ordered In0.5Ga0.5Sn (P4/mmm), 119Sn Mössbauer resonance; r²SCAN; δ(Sn) relative to CaSnO3 or SnO2 2.84 mm/s; QS(Sn) -0.18 mm/s; V_zz(Sn) 2.21 ×10²¹ V/m²; Sn quadrupolar asymmetry parameter η_Q 0.08
Cr1 O8 P2 Sn1 (P2_1/m), 119Sn Mössbauer resonance; r²SCAN; δ(Sn) relative to CaSnO3 or SnO2 0.00 mm/s; QS(Sn) -0.88 mm/s; V_zz(Sn) 9.92 ×10²¹ V/m²; Sn quadrupolar asymmetry parameter η_Q 0.68
Ir2 La3 Rh1 Sn3 (P-62m), 119Sn Mössbauer resonance; r²SCAN; δ(Sn) relative to CaSnO3 or SnO2 1.80 mm/s; QS(Sn) 0.89 mm/s; V_zz(Sn) -10.5 ×10²¹ V/m²; Sn quadrupolar asymmetry parameter η_Q 0.41
Ag14 Al1 Sn1 (Amm2), 119Sn Mössbauer resonance; r²SCAN; δ(Sn) relative to CaSnO3 or SnO2 2.07 mm/s
C2 Cu1 Hf4 Sn1 (P-6m2), 119Sn Mössbauer resonance; r²SCAN; δ(Sn) relative to CaSnO3 or SnO2 2.00 mm/s; QS(Sn) 2.34 mm/s; V_zz(Sn) -28.2 ×10²¹ V/m²; Sn quadrupolar asymmetry parameter η_Q 0.00
LaPdSn (P-62m), 119Sn Mössbauer spectrum; r²SCAN; δ(Sn) relative to CaSnO3 or SnO2 1.85 mm/s; QS(Sn) -0.85 mm/s; V_zz(Sn) 10.3 ×10²¹ V/m²; Sn quadrupolar asymmetry parameter η_Q 0.12
Br8 Ca2 Sn1 Sr1 (P2/m), 119Sn Mössbauer resonance; r2SCAN+rVV10; δ(Sn) relative to CaSnO3 or SnO2 4.26 mm/s; QS(Sn) -0.17 mm/s; V_zz(Sn) 1.96 ×10²¹ V/m²; Sn quadrupolar asymmetry parameter η_Q 0.34
Ga3 Pt4 Sn1 Y2 (P-4m2), 119Sn Mössbauer resonance; r²SCAN; δ(Sn) relative to CaSnO3 or SnO2 1.51 mm/s; QS(Sn) 0.60 mm/s; V_zz(Sn) -7.19 ×10²¹ V/m²; Sn quadrupolar asymmetry parameter η_Q 0.00
In1 Pt3 Sn2 Y3 (Amm2), 119Sn Mössbauer resonance; r²SCAN; δ(Sn) relative to CaSnO3 or SnO2 1.66 mm/s; QS(Sn) 0.57 mm/s; V_zz(Sn) -6.89 ×10²¹ V/m²; Sn quadrupolar asymmetry parameter η_Q 0.10
ScTiSn (P4/nmm), 119Sn Mössbauer spectrum; r²SCAN; δ(Sn) relative to CaSnO3 or SnO2 1.71 mm/s; QS(Sn) 0.05 mm/s; V_zz(Sn) -0.55 ×10²¹ V/m²; Sn quadrupolar asymmetry parameter η_Q 0.00
Bi1 Pt9 Sn2 (P4/mmm), 119Sn Mössbauer resonance; r²SCAN; δ(Sn) relative to CaSnO3 or SnO2 1.36 mm/s; QS(Sn) 0.14 mm/s; V_zz(Sn) -1.64 ×10²¹ V/m²; Sn quadrupolar asymmetry parameter η_Q 0.00
Ca1 Ir1 O6 Sn1 (P-31c), 119Sn Mössbauer resonance; r²SCAN; δ(Sn) relative to CaSnO3 or SnO2 0.34 mm/s; QS(Sn) -0.51 mm/s; V_zz(Sn) 6.17 ×10²¹ V/m²; Sn quadrupolar asymmetry parameter η_Q 0.04
Cu4 Ga3 Sn1 Y2 (P-4m2), 119Sn Mössbauer resonance; r²SCAN; δ(Sn) relative to CaSnO3 or SnO2 1.66 mm/s; QS(Sn) 0.96 mm/s; V_zz(Sn) -11.6 ×10²¹ V/m²; Sn quadrupolar asymmetry parameter η_Q 0.00
SrMgAu2Sn (I-4m2), 119Sn Mössbauer spectrum; r²SCAN; δ(Sn) relative to CaSnO3 or SnO2 1.85 mm/s
P1 Sn1 V6 (Pm-3), 119Sn Mössbauer resonance; r²SCAN; δ(Sn) relative to CaSnO3 or SnO2 1.45 mm/s; QS(Sn) 0.00 mm/s
F14 K4 Sb2 Sn1 (P-1), 119Sn Mössbauer resonance; r²SCAN; δ(Sn) relative to CaSnO3 or SnO2 -0.25 mm/s; QS(Sn) 0.12 mm/s; V_zz(Sn) -1.39 ×10²¹ V/m²; Sn quadrupolar asymmetry parameter η_Q 0.53
Nb2 Sn1 V1 (P4_2/mmc), 119Sn Mössbauer resonance; r²SCAN; δ(Sn) relative to CaSnO3 or SnO2 1.40 mm/s; QS(Sn) -0.37 mm/s; V_zz(Sn) 4.14 ×10²¹ V/m²; Sn quadrupolar asymmetry parameter η_Q 0.65
Cs1 K1 Se2 Sn1 Te1 (P-1), 119Sn Mössbauer resonance; r2SCAN+rVV10; δ(Sn) relative to CaSnO3 or SnO2 1.62 mm/s; QS(Sn) -1.18 mm/s; V_zz(Sn) 12.9 ×10²¹ V/m²; Sn quadrupolar asymmetry parameter η_Q 0.82
Ba1 Ga1 Sn1 (P3m1), 119Sn Mössbauer resonance; r²SCAN; δ(Sn) relative to CaSnO3 or SnO2 1.94 mm/s; QS(Sn) 0.41 mm/s; V_zz(Sn) -4.90 ×10²¹ V/m²; Sn quadrupolar asymmetry parameter η_Q 0.00
O7 Sn1 Ti1 Y2 (Imma), 119Sn Mössbauer resonance; r²SCAN; δ(Sn) relative to CaSnO3 or SnO2 0.12 mm/s; QS(Sn) -0.79 mm/s; V_zz(Sn) 9.50 ×10²¹ V/m²; Sn quadrupolar asymmetry parameter η_Q 0.08
Bi3 Rh4 Sn1 Sr2 (P-4m2), 119Sn Mössbauer resonance; r²SCAN; δ(Sn) relative to CaSnO3 or SnO2 1.79 mm/s; QS(Sn) 1.02 mm/s; V_zz(Sn) -12.3 ×10²¹ V/m²; Sn quadrupolar asymmetry parameter η_Q 0.00
Ca12Ag6Sn (Im-3), 119Sn Mössbauer spectrum; r²SCAN; δ(Sn) relative to CaSnO3 or SnO2 1.81 mm/s; QS(Sn) 0.00 mm/s
Bi4 In5 Sn2 (P2/m), 119Sn Mössbauer resonance; r2SCAN+rVV10; δ(Sn) relative to CaSnO3 or SnO2 2.52 mm/s; QS(Sn) 0.66 mm/s; V_zz(Sn) -7.94 ×10²¹ V/m²; Sn quadrupolar asymmetry parameter η_Q 0.13
Cl7 Na2 Rb1 Sn2 (Imm2), 119Sn Mössbauer resonance; r2SCAN+rVV10; δ(Sn) relative to CaSnO3 or SnO2 4.01 mm/s; QS(Sn) 0.66 mm/s; V_zz(Sn) -7.99 ×10²¹ V/m²; Sn quadrupolar asymmetry parameter η_Q 0.06